O-vacancy defect near the interface between SiO2 and Si(001), in the silicon, 0.3 Å away from interface 1 by HISS (remark: one site in one model; a metastable level in HSE06; includes a wider rearrangement of the stack; its rebonding leaves an atom further out short of a bond; the same calculation in HSE06 missed its lab check) → thermodynamic charge-state transition energy (+2/+1) from the top of the silicon valence band 0.14 eV
interstitial C near the interface of HfO2/SiO2 on Si(001) (model 2), 0.1 Å into the amorphous SiO2 from interface 3, the second interface of SiO2 with HfO2, bonded to 2 O + 1 Si at charge +2, bonded to 1 Hf + 1 O + 1 Si at charge -1 by HSE06 hybrid DFT (remark: one site in one model; includes a wider rearrangement of the stack; this method missed its lab check) → thermodynamic charge-state transition energy (0/-1) from the top of the silicon valence band 1.13 eV, E_c − E(0/-1), Si 0.00 eV, 0/-1 CTL referenced to the VBM of amorphous HfO2 3.87 eV, (0/-1) charge transition level below the CBM of amorphous HfO2 1.68 eV, 0/-1 CTL referenced to the VBM of amorphous SiO2 4.71 eV, (0/-1) charge transition level below the CBM of amorphous SiO2 2.76 eV
Si vacancy near the Si4O5N2/Si(001) interface, in the silicon, 1.0 Å away from interface 1 by HISS (remark: one site in one model; the same calculation in HSE06 missed its lab check) → thermodynamic charge-state transition energy (+1/0) from the top of the silicon valence band 0.70 eV
a Si vacancy near the interface of Si2N2O on Si(001), 2.3 Å into the Si from interface 1, at a site bonded to 4 Si by TASK (remark: one site in one model; a metastable level in HSE06; a nearby site is lower; a lower state of another sort isn't counted; not converged with the cell's size; the same calculation in HSE06 missed its lab check) → thermodynamic charge-state transition energy (-1/-2) from the top of the silicon valence band 0.99 eV
Si vacancy near the Si3N4/Si(001) interface, 3.8 Å from interface 1 into the Si, bonded to 4 Si atoms by HSE06 hybrid DFT (remark: one site in one model; a metastable level; the defect moves or rebonds away from this site; includes a wider rearrangement of the stack; the carrier is trapped on other atoms nearby; not converged with the cell's size; this method missed its lab check) → thermodynamic charge-state transition energy (+1/0) from the top of the silicon valence band 0.05 eV, E_c − E(+1/0), Si 1.08 eV, +1/0 CTL referenced to the VBM of amorphous Si3N4 1.58 eV, (+1/0) charge transition level below the CBM of amorphous Si3N4 2.86 eV
Si vacancy near the Al2O3/Si(001) interface, 1.8 Å into the Si from interface 2, the lower (001) face of Si against Al2O3, at a site bonded to 4 Si by r2SCAN meta-GGA (remark: one site in one model; one charge is only metastable; a nearby site is lower; a lower state of another sort isn't counted; includes a wider rearrangement of the stack; the carrier is trapped on other atoms nearby; the same calculation in HSE06 missed its lab check) → thermodynamic charge-state transition energy (-1/-2) from the top of the silicon valence band 0.88 eV
Si vacancy near the HfO2/Si(001) interface, 0.3 Å into the Si from interface 2, the lower (001) face of Si against HfO2, at a site bonded to 2 O + 2 Si by HSE06 hybrid DFT (remark: one site in one model; one charge is only metastable; includes a wider rearrangement of the stack; not converged with the cell's size; this method missed its lab check) → thermodynamic charge-state transition energy (0/-2) from the top of the silicon valence band 1.31 eV, E_c − E(0/-2), Si -0.18 eV, 0/-2 CTL referenced to the VBM of amorphous HfO2 4.17 eV, (0/-2) charge transition level below the CBM of amorphous HfO2 1.38 eV, thermodynamic charge-state transition energy (-1/-2) from the top of the silicon valence band 1.31 eV, E_c − E(-1/-2), Si -0.18 eV